{"formula": "Zn/α-Al2O3(0001) (single adatom, clean surface)", "xc": "transition-state theory on HSE06//r2SCAN+rVV10 with r2SCAN+rVV10's prefactor", "remark": "the same calculation in r2SCAN+rVV10 missed its lab check on barriers", "rate per path of hopping in the easiest direction (25 °C) [s⁻¹]": 1e+11}
{"formula": "amorphous In-Ga-Zn oxide (In:Ga:Zn = 3:2:1)", "case": "O atom (bonded to 2 Ga and 1 Zn; 3.01 Å from the defect) at an O vacancy holding one H (charge +1; as H on metal; the missing O was bonded to 1 In, 1 Ga and 2 Zn; nearest metals In at 2.0 Å, Zn at 2.1 Å, Zn at 2.3 Å, Ga at 2.5 Å and In at 3.6 Å)", "xc": "LAK on r2SCAN geometries", "remark": "such values missed their lab check; a learned potential made the glass; includes a lasting rearrangement of the glass", "quadrupole coupling C_Q of ¹⁷O [MHz]": 5.61}